Computed values

Formula  Case  Theory  Remark  Mean shift in O 1s core-electron binding energy (ΔCEBE) across 35 sites, measured from the oxygen average in the defect-free film [eV]  ΔBE(O 1s) relative to the O mean in the defect-free film (min of 35 sites) [eV]  O 1s binding energy minus its mean over O atoms in the defect-free film, highest of 35 sites [eV]  Chemical shift of the O 1s binding energy with respect to its average in the defect-free film, averaged over the 3 O atoms bound to 1 Ga and 2 Zn [eV]  Chemical shift of the O 1s binding energy with respect to its average in the defect-free film, averaged over the 5 O atoms bound to 1 Ga and 3 Zn [eV]  Chemical shift of the O 1s binding energy with respect to its average in the defect-free film, averaged over the 3 O atoms bound to 2 In and 2 Zn [eV]
a-In–Ga–Zn–O with cation ratio In:Ga:Zn = 1:1:2  O atom (of those within 4 Å) whose 1s level changes most at an O vacancy (charge +2)  HSE06 ΔSCF on r2SCAN geometries  not checked against measurements; a learned potential made the glass; without the cell's charged background, about 0.2 eV higher per unit of positive charge; some sites aren't minima in HSE06; most sites include a lasting rearrangement of the glass  0.35  -0.96  1.14  0.17  0.76  0.34